Calculated properties

Compound; Symmetry; Case; Theory; Remark; Result
pair of neutral Ru and Hg atoms in vacuum; -; energies in the center-of-mass system, collision at zero impact parameter, lowest state found; scalar-relativistic CCSD(T); not checked against measurements; "minimum interatomic separation R_min in a collision at 1 eV 2.252 Å; minimum interatomic separation R_min in a collision at 3 eV 2.056 Å; minimum interatomic separation R_min in a collision at 10 eV 1.799 Å; minimum interatomic separation R_min in a collision at 30 eV 1.535 Å; minimum interatomic separation R_min in a collision at 100 eV 1.239 Å"
NiAl; Pm-3m; free-standing 0.74 nm thick (111) film, 9 atomic layers, both faces Al-terminated, with 7.1 N atoms/nm² adsorbed in an ordered layer on the top face, 300 K, current along [1-21]; r²SCAN; not checked against measurements; "ballistic conductance normalised to width 6.51 G₀/nm; ballistic conductance per unit cross-sectional area 0.678 ×10¹⁵ S/m²; area-normalized ballistic conductance relative to bulk 0.648; fraction of bulk conductivity at the same constant scattering time 0.387; fraction of the adsorbate-free film's ballistic conductance along the same lattice direction 0.717"
tetragonal (P42/nmc) ZrO2 with Dy on 12.5% of the cation sites and compensating vacancies on 3.12% of the O sites; -; stress-free, one quasi-random Zr28Dy4O62 cell; LDA; "the same calculation in r2SCAN+rVV10 missed its lab check; a more distorted form of the stress-free polar phase is lower"; energy difference from the polar Pca2_1 phase, E − E(Pca2_1) -72.6 meV per formula unit
TS geometry for migration of atomic oxygen into the Al3Sc(111) surface terminated by both Al and Sc; -; oxygen coverage 1.1 nm⁻², connecting the most favorable sites at most 2.15 Å and 2.15–4.3 Å beneath the surface; rev-vdW-DF2; -; "maximum displacement of the host atoms 0.29 Å; strain energy in the host matrix 0.50 eV"
atomic Ir adsorbed on Ir(111) precovered with 3.9 CO per nm²; -; slab cell with a surface area of 1.03 nm²; RPBE//rev-vdW-DF2; the same calculation in rev-vdW-DF2 missed its lab check on clean surfaces; "ΔE_form vs. Ir(s) 2.21 eV; adsorption energy difference from the bare surface (positive if weaker) 0.50 eV"
α-AlF3(01-12) with one extra AlF3 formula unit; -; reaction Al(C2H5)* + 2 F* → AlF2(C2H5)(g) at the added Al atom (originally bonded to 5 F), 1.92 nm² slab cell; rev-vdW-DF2//r2SCAN+rVV10; not checked against measurements; energy to desorb the etch product 2.80 eV
amorphous In-Ga-Zn oxide (In:Ga:Zn = 1:3:2); -; O atom (bonded to 2 Ga and 1 Zn at 1.84 to 1.97 Å) (the lower in coupling of 2 such), defect-free, quenched sample 3; r2SCAN with semicore states; "such values missed their lab check; a learned potential made the glass"; ¹⁷O quadrupole coupling C_Q (eQV_zz/h) 4.35 MHz
4H-SiC; P63mc; Ge on Si's site next to interstitial H, 4H polytype, charge 0, spin 1/2, on the quasi-cubic site of Si, about Cs symmetry, nucleus: Si with 4 C at 1.88 to 1.89 Å, 3.95 Å from the atom with the most spin; HSE; "this charge is never the stable one; the isotropic part lacks core polarization"; "²⁹Si isotropic hyperfine coupling constant -25.5 MHz; anisotropic part b of the silicon-29 hyperfine interaction (where A∥ = a + 2b) -3.74 MHz"